{"formula": "TiNiSi-type YPdAl", "case": "(210) slab", "xc": "DFT (r2SCAN)", "work function [eV]": 3.6}